| crystal | space group | system | theory | result |
|---|---|---|---|---|
| GaB5N5As | P3m1 | - | LDA | N(E) within ~0.4 eV of E<sub>F</sub> 0.281 states/eV per atom |
| W3MoGeSi7 | Cm | +3.6% biaxial strain in the (001) plane, other dimensions held | r2SCAN | N(E) within ~0.4 eV of E<sub>F</sub> 0.133 states/eV per atom; strain energy 56.12 meV per atom; mean in-plane stress σ<sub>∥</sub> (positive = tensile) 16.84 GPa |
| W3P | I-42m | - | r2SCAN | N(E) within ~0.4 eV of E<sub>F</sub> 0.574 states/eV per atom |
| Fe<sub>4</sub>AsPCl<sub>2</sub> | P4mm | collinear AFM, moments changing sign from one (100) plane to the next | vdW-DF-cx | N(E) within ~0.4 eV of E<sub>F</sub> 0.913 states/eV per atom; spin polarisation in the vicinity of the Fermi level -8.94 %; largest on-site spin moment 1.937 Bohr magnetons |
| Hf<sub>4</sub>W<sub>2</sub>SiGeO<sub>16</sub> | P-4m2 | - | r2SCAN | N(E) within ~0.4 eV of E<sub>F</sub> 0.371 states/eV per atom |
| Hf<sub>2</sub>Ta<sub>3</sub>WC<sub>6</sub> | Cm | - | PBE | N(E) within ~0.4 eV of E<sub>F</sub> 0.316 states/eV per atom |
| Fe7Pt8Co | Cmmm | - | PBEsol | N(E) within ~0.4 eV of E<sub>F</sub> 0.834 states/eV per atom; spin polarisation in the vicinity of the Fermi level -36.67 %; largest on-site spin moment 2.880 Bohr magnetons |
| AuCuSn2 | Imm2 | +2% biaxial strain in the (010) plane | PBEsol | N(E) within ~0.4 eV of E<sub>F</sub> 0.363 states/eV per atom; strain energy 7.744 meV per atom; mean in-plane stress σ<sub>∥</sub> (positive = tensile) 2.966 GPa |